Computed values

We ran DFT-PBE on ordered Zr$_{0.25}$Ti$_{0.75}$O$_{2}$ in P-4m2 ((001) biaxial strain, ε$_{∥}$ = +2.4%, ε$_{⊥}$ = 0) and found that its energy relative to the unstrained cell is 17.28 meV/atom and its mean in-plane stress, positive in tension is 9.113 GPa.
When RhPt2 in P-3m1 (+2.25% biaxial strain in the (0001) plane) is calculated with DFT-r2SCAN, the calculated band gap is 0.00 eV.
We ran DFT-PBEsol on Ti$_{2}$LaS$_{4}$I in P4/mmm and found that its density is 3.969 g/cm³, its mean distance to the nearest neighbour is 2.471 Å, its lattice constant a is 4.696 Å, its lattice constant c is 9.292 Å and its mean distance from the La site to its 8 nearest neighbours is 2.932 Å.
We ran DFT-PBE on tetragonal hafnia (at 5 gigapascals) and found that its lowest optical phonon at the zone centre (negative if imaginary) is 86.13 cm⁻¹ and its mean electronic relative permittivity is 5.050. When HfO2 (phase not stated) at ambient pressure is measured, the electronic permittivity is 4 (refractive index squared).
When rock-salt zirconium nitride (+1.5% equibiaxial strain in (001)) is calculated with AM05, the density of states within about 0.2 eV of the Fermi level is 0.332 states/eV per atom, the mean Fermi velocity is 10.11 10⁵ m/s, the energy relative to the unstrained cell is 9.649 meV/atom and the mean in-plane stress, positive in tension is 8.834 GPa.
When ordered InSe$_{0.5}$S$_{0.5}$ in P-3m1 is calculated with DFT (LDA), the electron effective mass is 0.08 electron masses.
We ran DFT-PBE on Cu$_{3}$Co$_{3}$Fe$_{2}$ in P-4m2 and found that its density of states within about 0.2 eV of the Fermi level is 0.702 states/eV per atom, its spin polarisation near the Fermi level is -54.95 % and its largest spin moment on one atom is 2.726 μB.
We ran DFT-PBEsol on ordered PbZr$_{0.5}$Ti$_{0.5}$O$_{3}$ in R3m (-3% uniaxial deformation along [0001]) (remark: doubtful) and found that its electron effective mass is 0.50 electron masses.